## MgPb2SSe2 [Imm2], +0.75% uniaxial deformation along [100]
PBEsol results
energy difference ΔE with respect to the unstrained lattice: 0.310 meV atom⁻¹
uniaxial stress (tension positive): 0.532 GPa

## AlGa3PAs3 [Pmm2], (001) in-plane biaxial strain of -1.5%
r²SCAN results
energy difference ΔE with respect to the unstrained lattice: 4.158 meV atom⁻¹
average in-plane stress (tensile positive): -2.043 GPa

## In7PAs6 [R3m], +2% uniaxial deformation along [11-20]
r²SCAN results
energy difference ΔE with respect to the unstrained lattice: 2.695 meV atom⁻¹
uniaxial stress (tension positive): 1.523 GPa

## alpha-PbO [P4/nmm], +3% uniaxial strain along [001], other dimensions held
LDA results
energy difference ΔE with respect to the unstrained lattice: 1.255 meV atom⁻¹
uniaxial stress (tension positive): 0.642 GPa

## SrBaTe2 [R-3m], +1.5% uniaxial deformation along [11-20]
r²SCAN results
energy difference ΔE with respect to the unstrained lattice: 1.175 meV atom⁻¹
uniaxial stress (tension positive): 0.616 GPa

## In2Sc2YN5 [Cm], (001) in-plane biaxial strain of +3%
PBEsol results
energy difference ΔE with respect to the unstrained lattice: 22.25 meV atom⁻¹
average in-plane stress (tensile positive): 8.931 GPa

## ZrCs2Cl6 [P-3m1], [1-100] axis strained by +1.5%, remaining dimensions unchanged
MS1 results
energy difference ΔE with respect to the unstrained lattice: 0.290 meV atom⁻¹
uniaxial stress (tension positive): 0.353 GPa

## Ca2Ta2O7 [Fd-3m], -1.5% uniaxial strain along [111]
MS0 results
energy difference ΔE with respect to the unstrained lattice: 2.812 meV atom⁻¹
uniaxial stress (tension positive): -4.368 GPa

## HgP2 [Pna21], +1.5% uniaxial deformation along [001]
PBEsol results
energy difference ΔE with respect to the unstrained lattice: 1.031 meV atom⁻¹
uniaxial stress (tension positive): 0.991 GPa

## TiHfGe4 [Amm2], under biaxial strain of +2.4% in the (001) plane, other dimensions fixed
PET-OMat-S (machine-learned potential) results
energy difference ΔE with respect to the unstrained lattice: 15.38 meV atom⁻¹
average in-plane stress (tensile positive): 5.647 GPa

## Al2S2IBr [Cm], shear strain of +3.6% between the [010] and [100] directions
r²SCAN+D3(BJ) results
energy difference ΔE with respect to the unstrained lattice: 1.026 meV atom⁻¹
shear component of the stress tensor: 0.320 GPa

## IrLaH6 [R-3m], (11-20) in-plane biaxial strain of -1.2%
MACE-MPA-0 (machine-learned potential) results
energy difference ΔE with respect to the unstrained lattice: 1.224 meV atom⁻¹
average in-plane stress (tensile positive): -1.733 GPa

## Al4P2AsSb [Amm2], (001) in-plane biaxial strain of +1.5%
PET-OMat-S+D3(BJ) (machine-learned potential) results
energy difference ΔE with respect to the unstrained lattice: 3.301 meV atom⁻¹
average in-plane stress (tensile positive): 1.522 GPa

## HgMg3S4 [P-43m], [001] axis strained by -2.25%, remaining dimensions unchanged
r²SCAN results
energy difference ΔE with respect to the unstrained lattice: 2.876 meV atom⁻¹
uniaxial stress (tension positive): -1.701 GPa

## Sc2S2Te [Immm], +4.5% biaxial strain in the (100) plane, other dimensions held
LDA results
energy difference ΔE with respect to the unstrained lattice: 38.72 meV atom⁻¹
average in-plane stress (tensile positive): 5.413 GPa

## RhYTe [F-43m], (111) in-plane biaxial strain of -0.8%
r²SCAN results
energy difference ΔE with respect to the unstrained lattice: 1.716 meV atom⁻¹
average in-plane stress (tensile positive): -1.429 GPa